Calculations on the reaction 2 C6H5S* → (C6H5S)2 at a full inhibitor layer of benzenethiol (bound by PhSH → C6H5S* + ½ H2; 5.4 per nm²) on clean Cu(111) (surface cell area 1.48 nm²) with transition-state theory on rev-vdW-DF2//r2SCAN+rVV10 (remark: r2SCAN+rVV10 missed its lab check on layers' densities and losses; from a constrained structure, not a true saddle; with estimated vibrations) yield an Arrhenius Ea of the forward reaction at 250 °C of 1.64 eV and a lg(k_forward/s⁻¹) at 250 °C of -2.4. With transition-state theory on ωB97M-V//r2SCAN+rVV10, we obtain for the reaction C4H7O2* + H* → C3H8 + CO2* at a full inhibitor layer of butanoic acid (bound by nPrCOOH + NH2* → C4H7O2* + NH3; 4.3 per nm²) on amorphous Si3N4 with surface densities of 4.3 NH2 and 4.3 NH per nm² (surface cell area 1.16 nm²) (remark: r2SCAN+rVV10 missed its lab check on layers' densities and losses; its edge-sharing tetrahedra may be unusually reactive; one patch of a glass that a learned potential made; the slab has a lower form) an Arrhenius Ea of the forward reaction at 250 °C of 3.89 eV, a lg(k_forward/s⁻¹) at 250 °C of -24.2 and a common logarithm of the rate coefficient for the reverse process (per second) at 250 °C of -22.5. With transition-state theory on rev-vdW-DF2//r2SCAN+rVV10, we obtain for the reaction C4H9O2* + H* → C4H10O2 at a full inhibitor layer of butanal (bound by butanal + H* → C4H9O*; 3.0 per nm²) on hydroxylated (-111) surface of monoclinic ZrO2, with 4.5 bridging OH groups per nm² (surface cell area 1.33 nm²) (remark: r2SCAN+rVV10 missed its lab check on layers' densities and losses; the reference surface relaxed to a lower form) an Arrhenius Ea of the forward reaction at 250 °C of 0.75 eV, a lg(k_forward/s⁻¹) at 250 °C of 5.1, a common logarithm of the rate coefficient for the reverse process (per second) at 250 °C of 11.3, an Ea,des of the gaseous product at 250 °C (Arrhenius) of 1.52 eV and a log10 k in s⁻¹ for the product desorption step at 250 °C of 4.0. With transition-state theory on optB88-vdW//r2SCAN+rVV10, we obtain for the reaction C6H15OSi* + H* → C6H16OSi at a full inhibitor layer of butyl(dimethylamino)dimethylsilane (bound by SiMe2(nBu)(NMe2) + H* → SiC6H15* + C2H7N; 2.1 per nm²) on amorphous SiO2 with 4.1 OH/nm² (surface cell area 1.45 nm²) (remark: r2SCAN+rVV10 missed its lab check on layers' densities and losses; a higher saddle may lie on the way; an unconfirmed saddle; one patch of a glass that a learned potential made; the saddle covers only part of the step; the slab has a lower form; with estimated vibrations) an Arrhenius Ea of the forward reaction at 250 °C of 1.95 eV, a lg(k_forward/s⁻¹) at 250 °C of -5.3 and a common logarithm of the rate coefficient for the reverse process (per second) at 250 °C of 11.0. With transition-state theory on ωB97M-V//r2SCAN+rVV10, we obtain for the reaction C3H9OSi* + H* → C3H10OSi at a full inhibitor layer of (diethylamino)trimethylsilane (bound by SiMe3(NEt2) + H* → SiC3H9* + C4H11N; 2.7 per nm²) on amorphous Al2O3 with 7.2 OH/nm² (surface cell area 1.11 nm²) (remark: r2SCAN+rVV10 missed its lab check on layers' densities and losses; one patch of a glass that a learned potential made; the slab has a lower form) an Arrhenius Ea of the forward reaction at 250 °C of 0.45 eV, a lg(k_forward/s⁻¹) at 250 °C of 8.7, a common logarithm of the rate coefficient for the reverse process (per second) at 250 °C of 11.4, an Ea,des of the gaseous product at 250 °C (Arrhenius) of 1.08 eV and a log10 k in s⁻¹ for the product desorption step at 250 °C of 8.3. With transition-state theory on optB88-vdW//r2SCAN+rVV10, we obtain for the reaction C2H3O2* → CH3* + CO2 at a full inhibitor layer of acetic acid (bound by AcOH → C2H3O2* + ½ H2; 7.6 per nm²) on clean Ru(0001) (surface cell area 1.57 nm²) (remark: r2SCAN+rVV10 missed its lab check on layers' densities and losses; other bonds change too; with estimated vibrations) an Arrhenius Ea of the forward reaction at 250 °C of 3.18 eV, a lg(k_forward/s⁻¹) at 250 °C of -17.6 and a common logarithm of the rate coefficient for the reverse process (per second) at 250 °C of 11.8. With transition-state theory on optB88-vdW//r2SCAN+rVV10, we obtain for the reaction C5H9O2* + H* → tBuCOOH at a full inhibitor layer of pivalic acid (bound by tBuCOOH + OH* → C5H9O2* + H2O; 3.3 per nm²) on amorphous HfO2 with 6.7 OH/nm² (surface cell area 1.19 nm²) (remark: r2SCAN+rVV10 missed its lab check on layers' densities and losses; from a constrained structure, not a true saddle; one patch of a glass that a learned potential made; with estimated vibrations) an Arrhenius Ea of the forward reaction at 250 °C of 0.83 eV and a lg(k_forward/s⁻¹) at 250 °C of 5.5. With transition-state theory on optB88-vdW//r2SCAN+rVV10, we obtain for the reaction C4H9S* → C4H8 + SH* at a full inhibitor layer of butanethiol (bound by BuSH → C4H9S* + ½ H2; 6.1 per nm²) on clean Co(0001) (surface cell area 1.47 nm²) (remark: r2SCAN+rVV10 missed its lab check on layers' densities and losses; a higher saddle may lie on the way; with estimated vibrations) an Arrhenius Ea of the forward reaction at 250 °C of 2.00 eV, a lg(k_forward/s⁻¹) at 250 °C of -6.1 and a common logarithm of the rate coefficient for the reverse process (per second) at 250 °C of 2.0. With transition-state theory on rev-vdW-DF2//r2SCAN+rVV10, we obtain for the reaction C2H5S* → C2H4 + SH* at a full inhibitor layer of ethanethiol (bound by EtSH → C2H5S* + ½ H2; 5.9 per nm²) on clean Mo(110) (surface cell area 1.54 nm²) (remark: r2SCAN+rVV10 missed its lab check on layers' densities and losses; with estimated vibrations) an Arrhenius Ea of the forward reaction at 250 °C of 1.24 eV, a lg(k_forward/s⁻¹) at 250 °C of 1.3 and a common logarithm of the rate coefficient for the reverse process (per second) at 250 °C of 11.3. Calculations on the reaction AcOH* → AcOH at a full inhibitor layer of acetic acid (bound by AcOH + OH* → C2H3O2* + H2O; 3.9 per nm²) on amorphous Ta2O5 with 4.7 OH per nm² (1.27 nm² cell) with transition-state theory on rev-vdW-DF2//r2SCAN+rVV10 (remark: r2SCAN+rVV10 missed its lab check on layers' densities and losses; an unconfirmed saddle; one patch of a glass that a learned potential made; the saddle may be that of another motion; the slab has a lower form; with estimated vibrations) yield an Arrhenius Ea of the forward reaction at 250 °C of 0.94 eV, a lg(k_forward/s⁻¹) at 250 °C of 4.4 and a common logarithm of the rate coefficient for the reverse process (per second) at 250 °C of 5.8. Calculations on the reaction C5H13O2Si* → C3H7* + C2H6O2Si* at a full inhibitor layer of trimethoxy(propyl)silane (bound by Si(nPr)(OMe)3 → SiC5H13O2* + CH3O*; 1.7 per nm²) on pristine TiN(100) (surface cell area 1.78 nm²) with transition-state theory on r2SCAN+rVV10 (remark: this method missed its lab check on layers' densities and losses; an unconfirmed saddle; the saddle may be that of another motion; with estimated vibrations) yield an Arrhenius Ea of the forward reaction at 250 °C of 1.68 eV, a forward log10 A (A in s⁻¹, 250 °C) of 13.5, a lg(k_forward/s⁻¹) at 250 °C of -2.7 and a log10 of forward reaction events per site per second at 250 °C, disregarding the reverse reaction of -2.7. With transition-state theory on r2SCAN+rVV10, we obtain for the reaction C2H3O2* → CH3* + CO2 at a full inhibitor layer of acetic acid (bound by AcOH → C2H3O2* + ½ H2; 7.4 per nm²) on clean W(110) (surface cell area 1.48 nm²) (remark: this method missed its lab check on layers' densities and losses; a higher saddle may lie on the way; with estimated vibrations) an Arrhenius Ea of the forward reaction at 250 °C of 3.21 eV, a forward log10 A (A in s⁻¹, 250 °C) of 13.3, a lg(k_forward/s⁻¹) at 250 °C of -17.6 and a common logarithm of the rate coefficient for the reverse process (per second) at 250 °C of 10.0. With transition-state theory on HSE06-D3(BJ)//r2SCAN+rVV10, we obtain for the reaction C6H6N* + H* → aniline at a full inhibitor layer of aniline (bound by aniline + OH* → C6H6N* + H2O; 2.7 per nm²) on amorphous TiO2 with 4.1 OH/nm² (surface cell area 1.46 nm²) (remark: r2SCAN+rVV10 missed its lab check on layers' densities and losses; one patch of a glass that a learned potential made) an Arrhenius Ea of the forward reaction at 250 °C of 0.51 eV, a lg(k_forward/s⁻¹) at 250 °C of 7.7, a common logarithm of the rate coefficient for the reverse process (per second) at 250 °C of 5.4, an Ea,des of the gaseous product at 250 °C (Arrhenius) of 1.49 eV and a log10 k in s⁻¹ for the product desorption step at 250 °C of 3.8. Calculations on the reaction C3H9OSi* + H* → C3H10OSi at a full inhibitor layer of (dimethylamino)trimethylsilane (bound by SiMe3(NMe2) + H* → SiC3H9* + C2H7N; 2.7 per nm²) on amorphous MoO3 with 4.1 OH per nm² (a model of molybdenum's native oxide) (1.46 nm² cell) with transition-state theory on optB88-vdW//r2SCAN+rVV10 (remark: r2SCAN+rVV10 missed its lab check on layers' densities and losses; an approximate top, which may be no true saddle; one patch of a glass that a learned potential made; with estimated vibrations) yield an Arrhenius Ea of the forward reaction at 250 °C of 1.05 eV, a lg(k_forward/s⁻¹) at 250 °C of 3.3 and a common logarithm of the rate coefficient for the reverse process (per second) at 250 °C of 7.5.